DFT results

[r2SCAN on HSE06 geometries] 4H-silicon carbide (space group P63mc, hexagonal), Mo_Si defect, 4H polytype, q = 0, S = 1, Si(k) site, ≈C_3v: net spin on all the C atoms = 0.22 electrons, net spin on all the Mo atoms = 1.52 electrons, net spin on all the Si atoms = 0.27 electrons